With r2SCAN+U, we obtain for SrCo(CO3)2 (space group P-1) an average Bader volume of Sr of 16.9 Å3, an average Bader volume of Co of 9.2 Å3, an average Bader volume of C of 3.2 Å3 and an average Bader volume of O of 13.9 Å3.
With r2SCAN, we obtain for Sr2Ga2O5 (space group Pbca, No. 61) an average Bader volume of Sr of 16.5 Å3, an average Bader volume of Ga of 9.1 Å3 and an average Bader volume of O of 15.5 Å3.